Formula  Functional  Freeze-out temperature [K]
Ga-doped Si (1×10¹³ cm⁻³) under +0.6% strain  effective-mass theory with HSE06 parameters and dopant level, in ionisation statistics  49.1
GaAs with 2×10¹³ cm⁻³ Ge at +0.6% strain  effective-mass theory with HSE06 parameters and dopant level, in ionisation statistics  36.3
Si with 2×10¹⁴ cm⁻³ B at +0.45% strain  effective-mass theory with HSE06 parameters and dopant level, in ionisation statistics  57.2